* Li2GeSSe2 in Imm2: HSE06 calculated minimum vertical band gap 1.267 eV, directionally averaged hole effective mass (harmonic mean) 0.752 m_0
* InB4NP4 in R3m, #160: r²SCANh calculated minimum vertical band gap 1.553 eV
* SiPtO4 in I41md: DD-r²SCANH calculated minimum vertical band gap 3.509 eV
* Al3B2As5 in Imm2, #44, fixed Al3B2P5 cell: LDA (remark: doubtful: the gap is so narrow that the bands may be crossed or inverted) calculated minimum vertical band gap 0.041 eV
* beta-Mg2P2O7 in C2/m: r²SCAN+rVV10 calculated minimum vertical band gap 6.546 eV
* RbCuO in I4/mmm, #139: HSEsol calculated minimum vertical band gap 2.687 eV
* ZrIrP in F-43m, #216: HSE12 calculated minimum vertical band gap 1.843 eV
* macedonite (PbTiO3), +1% (110) biaxial strain: GW (G₀W₀@HSE06) calculated minimum vertical band gap 4.273 eV
* GaAlB2N4 in Pm, #6, (010)-plane biaxial strain: +3%, cell clamped out of plane: PBEsol calculated minimum vertical band gap 3.319 eV
* Mg5ZnO6 in P-3m1, +0.75% biaxial strain in the (0001) plane: LDA calculated minimum vertical band gap 3.536 eV
* Pb2CdSnS4 in R-3m, #166, fixed Pb2CdSnSe4 cell: B3LYP calculated minimum vertical band gap 1.512 eV
* InGa6P5As2 in R3m, #160, [11-20] axis strained uniaxially by -1.5%: HSE06 calculated minimum vertical band gap 1.227 eV, strain energy per atom 2.048 meV/atom, uniaxial stress σ (positive in tension) -2.018 GPa